gaseous Co(CO)3(NO)⁻, doublet, anion of: tricarbonyl(nitrosyl)cobalt | ωB97X-D3(BJ) | zero point energy (ZPE): 0.816 eV
gaseous YCl2I, name: dichloroiodoyttrium | ωB97X-D3(BJ) | zero point energy (ZPE): 0.072 eV
gaseous Si(tBu)F3⁺, doublet, cation of: (tert-butyl)trifluorosilane | ωB97X-D3(BJ) | zero point energy (ZPE): 3.515 eV
gaseous PtS2⁻, doublet, anion of: platinum disulfide | ωB97X-D3(BJ) | zero point energy (ZPE): 0.060 eV
gaseous Ru(chd)(CO)2⁻, doublet, anion of: dicarbonyl(1,3-cyclohexadiene)ruthenium | ωB97X-D3(BJ) | zero point energy (ZPE): 3.830 eV
gaseous Si(NMe2)3(OMe), name: tris(dimethylamino)(methoxy)silane | ωB97X-D3(BJ) | zero point energy (ZPE): 8.003 eV
gaseous VCl3(NMe2)⁺, singlet, cation of: trichloro(dimethylamido)vanadium | ωB97X-D3(BJ) | zero point energy (ZPE): 2.391 eV
gaseous TiO⁻, doublet, anion of: titanium monoxide | ωB97X-D3(BJ) | zero point energy (ZPE): 0.063 eV | harmonic vibrational wavenumber: 1017 1/cm
gaseous AcOMe⁺, doublet, cation of: methyl acetate | ωB97X-D3(BJ) | zero point energy (ZPE): 2.410 eV
gaseous ZrCl3(Me-amd), name: trichloro(N,N'-dimethylacetamidinato)zirconium | ωB97X-D3(BJ) | zero point energy (ZPE): 3.702 eV
gaseous HfCl4⁻, doublet, anion of: hafnium tetrachloride | ωB97X-D3(BJ) | zero point energy (ZPE): 0.107 eV | minimum harmonic frequency ω_min: 61 1/cm | highest ν_harm: 328 1/cm
gaseous FeOF2⁺, quartet, cation of: difluorooxoiron | ωB97X-D3(BJ) (remark: a ground state's spin is unsure) | zero point energy (ZPE): 0.180 eV
gaseous AsCl2Br, name: bromodichloroarsine | ωB97X-D3(BJ) | zero point energy (ZPE): 0.100 eV
gaseous HfFCl2, name: dichlorofluorohafnium | ωB97X-D3(BJ) | zero point energy (ZPE): 0.105 eV
gaseous Co(SiH3)⁻, quartet, anion of: (silyl)cobalt | ωB97X-D3(BJ) (remark: a ground state's spin is unsure) | zero point energy (ZPE): 0.608 eV | minimum harmonic frequency ω_min: 251 1/cm | highest ν_harm: 2037 1/cm
gaseous SnMe3(dmae), name: (2-dimethylaminoethoxo)trimethyltin | ωB97X-D3(BJ) | zero point energy (ZPE): 6.929 eV
gaseous Mo(CO)5(N2)⁻, doublet, in loosely held pieces, anion of: pentacarbonyl(dinitrogen)molybdenum | ωB97X-D3(BJ) | zero point energy (ZPE): 1.267 eV
gaseous Cr(OH)2, name: dihydroxochromium | ωB97X-D3(BJ) | zero point energy (ZPE): 0.689 eV | minimum harmonic frequency ω_min: 104 1/cm | highest ν_harm: 3934 1/cm
gaseous MgEt2⁻, doublet, anion of: diethylmagnesium | ωB97X-D3(BJ) | zero point energy (ZPE): 3.413 eV
gaseous AlH3(NEtMe2), name: (ethyldimethylamine)trihydridoaluminium (DMEAA) | ωB97X-D3(BJ) | zero point energy (ZPE): 4.735 eV
gaseous OsO2F⁺, singlet, cation of: fluorodioxoosmium | ωB97X-D3(BJ) | zero point energy (ZPE): 0.232 eV
gaseous MeOH⁺, doublet, cation of: methanol | ωB97X-D3(BJ) | zero point energy (ZPE): 1.291 eV | minimum harmonic frequency ω_min: 292 1/cm | highest ν_harm: 3592 1/cm
gaseous ReF⁻, sextet, anion of: rhenium monofluoride | ωB97X-D3(BJ) | zero point energy (ZPE): 0.026 eV | harmonic vibrational wavenumber: 427 1/cm
gaseous GeMe(OH)2⁻, singlet, anion of: dihydroxo(methyl)germanium | ωB97X-D3(BJ) | zero point energy (ZPE): 1.686 eV
gaseous GaFCl2⁻, doublet, anion of: dichlorofluorogallium | ωB97X-D3(BJ) | zero point energy (ZPE): 0.103 eV
gaseous Hf(NEt2)4, name: tetrakis(diethylamido)hafnium | ωB97X-D3(BJ) | zero point energy (ZPE): 15.159 eV
gaseous Hf(OiPr), name: isopropoxohafnium | ωB97X-D3(BJ) | zero point energy (ZPE): 2.675 eV
gaseous Sn(OtBu)4, name: tetrakis(tert-butoxo)tin | ωB97X-D3(BJ) | zero point energy (ZPE): 13.785 eV
gaseous Zn(NEtMe)2⁻, doublet, anion of: bis(ethylmethylamido)zinc | ωB97X-D3(BJ) (remark: the ion is at best metastable) | zero point energy (ZPE): 5.915 eV
gaseous F2, name: fluorine | ωB97X-D3(BJ) | zero point energy (ZPE): 0.069 eV | harmonic vibrational wavenumber: 1106 1/cm
gaseous SiOF(OH)⁺, doublet, cation of: fluoro(hydroxo)oxosilicon | ωB97X-D3(BJ) | zero point energy (ZPE): 0.546 eV | minimum harmonic frequency ω_min: 263 1/cm | highest ν_harm: 3826 1/cm
gaseous Zn(NEt2)2, name: bis(diethylamido)zinc | ωB97X-D3(BJ) | zero point energy (ZPE): 7.562 eV